La$_2$Si$_2$O$_7$ with an amorphous structure, reaction La-O + HF → La-F + H-O of one molecule with one La-O bond, one 2.38 Å bond, chosen for its low-lying saddle point, between the attacked La (bonded to 6 O) and the leaving O (bonded to 1 Si and 2 La, at 105° and 138° to the bond) by rev-vdW-DF2 on r²SCAN+rVV10 geometries (remark: the same calculation in r2SCAN+rVV10 missed its lab check on reaction energies; a learned potential made the glass; other bonds change too; the search is unsure in glasses with a metal; the molecule falls apart with no barrier; the attacked bond doesn't fully break) -> E(product) − E(empty glass) − E(free molecule) -1.69 eV
(0001) face of beta-Si$_3$N$_4$ bearing 6.0 NH$_2$ and 6.0 NH species per square nanometre, Ti atom (in C4H14N3Ti; bonded to 3 N, and to N of the surface) of the adsorbed product of the step N-Ti(NMe2)3* + NH3 → N-Ti(NH2)(NMe2)2* + HNMe2 (earlier: Ti(NMe2)4 binds at N-H and loses NMe2 as HNMe2), coverage = 0.67/nm2 by r²SCAN ΔSCF on r²SCAN+rVV10 geometries (remark: its lab check passed, but had no case like this; its calibration, in a metal, may not carry over; the product may have lower forms; less sure, as electrons probably drifted into a level that the hole pulls down; less sure for a transition metal in a compound) -> Ti 2p3/2 XPS binding energy referred to the vacuum level of the surface before adsorption and calibrated to a single measured peak 460.02 eV
Pb2ZrTiO6 [R3m], Sn on Ti's site by DD-RSH-CAM -> most positive thermodynamically stable charge state 1 e, lowest stable charge state 0.00 e
(2×1)-reconstructed Si(100) surface with one H per dimer atom, to which 0.8 HF per nm² are then added, recoil ejection of SiHF from the surface, SiHF recoiling as a unit along the outward normal, bound to the surface by 2 Si–Si bonds, its Si initially 1.34 Å below the uppermost atom, 1.18 nm² supercell at 0 K by HSE06 on r²SCAN geometries (remark: the same calculation in r2SCAN missed its lab check on differences between elements' cohesive energies) -> neutral SiHF removal energy at frozen geometry 4.41 eV
the gas-phase dissociative ionization e⁻ + SiHCl → SiH⁺ + Cl + 2 e⁻ by ωB97M-V//ωB97X-D3(BJ) (remark: not checked against measurements) -> reaction threshold energy from thermochemistry at 0 K 12.24 eV
Ir(111) with one Ir atom 4.4 Å below the surface replaced by S by BEEF-vdW on rescaled rev-vdW-DF2 geometries (remark: the same calculation in rev-vdW-DF2 missed its lab check on pure metals) -> E$_f$(S_Ir) referenced to H$_2$S(g) − H$_2$(g) and solid Ir 2.49 eV
the reaction Al(acac)Cl2* → Al(acac)Cl* + Cl* on Al/Ir-terminated IrAl(110), acac: acetylacetonate by RPBE//rev-vdW-DF2 (remark: this method puts whole depositions too far uphill) -> reaction energy with each species adsorbed separately -0.33 eV
Mo/Si-terminated A15 Mo3Si(100) under a thin melt-quenched Al2O3 layer, layer with 52 atoms nm⁻², mean of 2 structures, cell cross-section 95 Å² by PBEsol + Boltzmann transport (remark: the same calculation in r2SCAN missed its lab check on pure metals; a learned potential made the layer) -> fraction of drift momentum lost in surface scattering, 1 - p (0 if specular) 0.568, Δρ·d per surface, thick-film limit, averaged over current directions 11.27 μΩ cm nm, size-effect resistivity increase × thickness for one surface (thick film, J ∥ lower-ρ axis of an orthogonal in-plane pair) 11.27 μΩ cm nm, surface-scattering resistivity contribution times thickness, per surface of a thick film, with current along the more resistive of two perpendicular in-plane directions 11.27 μΩ cm nm
product complex of the gas-phase silylation Cu(P(CH3)3)Cp + SiH4 → Cu(P(CH3)3)(SiH3) + CpH, spin-zero state by r²SCAN-D4//ωB97X-D3(BJ) (remark: not checked against measurements) -> ΔH_298 with respect to the isolated reactants 15.9 kJ/mol
hydrogenated amorphous silicon carbonitride (a-SiCN:H, 39 at.% H, Si$_{36}$N$_{22}$C$_{28}$H$_{54}$ cell), reaction Si-N + HBr → Si-Br + H-N of one molecule with one Si-N bond, one site selected as typical, initial bond length 1.77 Å, attacked Si linked to 3 N and 1 C, leaving-group N to 3 Si at 118° and 122° to the bond being broken by r²SCAN on r²SCAN+rVV10 geometries (remark: not checked against measurements; the glass is a bond-switching model; the molecule is no longer intact at the start) -> initial-state energy (molecule next to the bond) referenced to the free gas and the bare glass -0.42 eV
3C-SiC [F-43m], B on C's site next to B on C's site, in its lowest form at each charge by HSE06 (remark: not checked against measurements) -> ΔE$_f$ (q = -1, E$_F$ = E$_{VBM}$) at a hydrostatic volume change ΔV/V$_0$ = -1.5% 213 meV, ΔE$_f$ (q = -1, E$_F$ = E$_{VBM}$) at a hydrostatic volume change ΔV/V$_0$ = +1.5% -212 meV, ΔE$_f$ at -2% biaxial strain in the (001) plane, lowest-energy defect orientation, q = -1, E$_F$ = E$_{VBM}$ 136 meV, ΔE$_f$ at +2% biaxial strain in the (001) plane, lowest-energy defect orientation, q = -1, E$_F$ = E$_{VBM}$ -603 meV, formation enthalpy change of the defect in charge state -1 with uniaxial loading along [110] to -1% strain, preferred orientation, Fermi energy at the valence-band edge -69 meV, formation enthalpy change of the defect in charge state -1 with uniaxial loading along [110] to +1% strain, preferred orientation, Fermi energy at the valence-band edge -162 meV
loss of one H atom from adsorbed CH$_3$CH to the W(110) surface, leaving CH$_3$C* and H* by harmonic transition-state theory on optB88-vdW//rev-vdW-DF2 (remark: the same calculation in rev-vdW-DF2 missed its lab check on barriers) -> base-10 logarithm of the per-site reverse rate constant in s⁻¹ at 300 °C and unit coverages 3.1